Computed values

rVV10 predicts that MnS5F (P1) has a bulk modulus of 31 GPa.
HSE06 hybrid DFT gives a neutral W-site vacancy (next to 2 Ge and 8 Si) in ordered W0.75Mo0.25Ge0.25Si1.75 (Imm2) (36-atom simulation cell, with respect to the elemental phases) (remark: doubtful: it includes the strain energy of another functional's geometry) a defect formation energy of 3.21 eV.
SG4 predicts that a neutral vanadium-site vacancy (next to 4 V and 4 W) in WV3 (Fm-3m) (32-atom supercell, W-rich conditions) (remark: doubtful: it includes the strain energy of another functional's geometry) has a defect formation energy of 3.29 eV.
r2SCAN meta-GGA predicts that the (001) facet of SnSrRb2Te4 (I-42m) (15.9 Å slab) has a surface energy of 0.47 J/m².
HSE06 hybrid DFT predicts that a neutral B interstitial in CaB2NbO6 (R-3) (simulation box of 40 atoms) has a density of states within about 0.4 eV of the Fermi level of 0.222 states/eV per atom.
PET-OMAD-S (machine-learned potential) predicts that AgSi2Bi3 (Cc) has an elastic Debye temperature of 139.9 K.
r2SCAN meta-GGA gives the (010) facet of MgTe (Pmmn) (21.0 Å slab) a surface energy of 0.27 J/m².
SevenNet-l3i5 (machine-learned potential) predicts that a neutral Y-site vacancy (site 1 of 3) in Y8S7 (I4/mmm) (30-atom supercell, S-rich conditions) has a defect formation energy of -1.95 eV.